compound & space group & system & theory & O K-edge energy at the first inflection point (full core hole) [eV] & O K-edge first-peak energy with a full core hole [eV] & absorption cross-section at the first O K-edge peak with a full core hole [Mb] & position of the oxygen K-edge absorption maximum in the full core-hole (FCH) approximation [eV] \\
\hline
Cs3CoO4 & P213 & element: O, hole: whole & r²SCAN, with a whole hole & 528.8 & 529.2 & 1.699 & 529.2 \\
berlinite (aluminum phosphate) & P3$_1$21 & element: O, hole: whole & r²SCAN, with a whole hole & 537.3 & 537.9 & 2.235 & 537.9 \\